Calculated properties

- Si3Ge (space group P-4m2) in which N replaces 0.521% of the Si atoms (1.9×10²⁰ cm⁻³), ordered alloy, periodic array of neutral dopants, site beside 4 Si, at the undoped r2SCAN lattice, site symmetry m, no spin-orbit coupling: LAK on r2SCAN geometries (remark: not checked against measurements; other states lie between the host-like edges) calculated ΔE_g on doping (host-like band edges) 0.005 eV
- amorphous Al3O3N, reaction Al-O + NH3 → Al-NH2 + H-O of one molecule with one Al-O bond, at one 1.98 Å bond picked as typical, with the attacked Al bonded to 3 O and 2 N, and the leaving O to 3 Al at angles of 88° and 123° to the bond: r2SCAN+rVV10 (remark: barely checked against measurements; a learned potential made the glass; other bonds change too; probably about 0.2 eV too low, to judge by coupled cluster on molecules; the search is unsure in glasses with a metal) transition-state energy relative to the gas-phase molecule and pristine glass 2.94 eV